Computed values

tetragonal barium titanate (space group #99), Zn interstitial defect, in the growth that favours it most, with chemical potentials relative to the elements of 0 eV for Zn
functional: r²SCAN with HSE06 band edges + a hydrogenic model with r²SCAN's band mass
remark: the perfect host is probably unstable at 0 K; a lower state may be missing; not checked against measurements
ΔEf(q = +1) with the Fermi energy at the VBM: 1.44 eV
ΔEf(q = 0) with the Fermi energy at the VBM: 4.75 eV

rhombohedral bismuth telluride (space group #166), F interstitial defect, in the growth that favours it most, with chemical potentials relative to the elements of -3.34 eV for F
functional: r²SCAN+rVV10 with HSE06 band edges
remark: a lower state may be missing; not checked against measurements
ΔEf(q = +1) with the Fermi energy at the VBM: 1.08 eV
ΔEf(q = -1) with the Fermi energy at the VBM: 1.49 eV
E_form (EF at midgap): 1.07 eV

HfO2 (space group Pca21), Ca on Hf's site, in the growth that favours it most, with chemical potentials relative to the elements of -5.8 eV for Ca and -9.15 eV for Hf
functional: r²SCAN with HSE06 band edges
remark: not checked against measurements
ΔEf(q = 0) with the Fermi energy at the VBM: 3.79 eV
ΔEf(q = -2) with the Fermi energy at the VBM: 5.62 eV
E_form (EF at midgap): -0.47 eV

rutile titanium dioxide (space group #136), P interstitial defect, in the growth that favours it most, with chemical potentials relative to the elements of 0 eV for P
functional: r²SCAN with HSE06 band edges
remark: a lower state may be missing; an unsure finite-size correction; not checked against measurements
ΔEf(q = +5) with the Fermi energy at the VBM: -13.38 eV
E_form (EF at midgap): -4.94 eV

beta-gallium oxide, Sb atom occupying a Ga lattice site, on the 4i site with 6 O neighbours at a mean 2.00 Å, in the growth that favours it most, with chemical potentials relative to the elements of 0 eV for Sb and -1.69 eV for Ga
functional: r²SCAN with HSE06 band edges
remark: not checked against measurements
ΔEf(q = +2) with the Fermi energy at the VBM: -4.75 eV
ΔEf(q = 0) with the Fermi energy at the VBM: 2.24 eV
E_form (EF at midgap): -0.56 eV

ordered inverse spinel zinc orthostannate (space group #91), Bi atom occupying a Sn lattice site, in the growth that favours it most, with chemical potentials relative to the elements of -1.73 eV for Bi and -3.41 eV for Sn
functional: r²SCAN with HSE06 band edges
remark: not checked against measurements
ΔEf(q = +1) with the Fermi energy at the VBM: -0.82 eV
ΔEf(q = 0) with the Fermi energy at the VBM: 1.46 eV
ΔEf(q = -1) with the Fermi energy at the VBM: 4.01 eV
E_form (EF at midgap): 0.82 eV

sinoite (disilicon dinitride oxide), Li atom occupying a Si lattice site, in the growth that favours it most, with chemical potentials relative to the elements of -1.67 eV for Li and -1.6 eV for Si
functional: r²SCAN with HSE06 band edges
remark: not checked against measurements
ΔEf(q = +2) with the Fermi energy at the VBM: 7.35 eV
ΔEf(q = +1) with the Fermi energy at the VBM: 7.23 eV
ΔEf(q = 0) with the Fermi energy at the VBM: 8.56 eV
ΔEf(q = -1) with the Fermi energy at the VBM: 10.27 eV

monoclinic ScAl7N8 (space group #8), Ti interstitial defect, an ordered alloy, in the growth that favours it most, with chemical potentials relative to the elements of -0.99 eV for Ti
functional: r²SCAN with HSE06 band edges
remark: a lower state may be missing; the host itself is unstable; the chemical potentials are unsure; an unsure finite-size correction; not checked against measurements
ΔEf(q = +4) with the Fermi energy at the VBM: -4.50 eV
ΔEf(q = +3) with the Fermi energy at the VBM: -3.06 eV
ΔEf(q = -4) with the Fermi energy at the VBM: 29.12 eV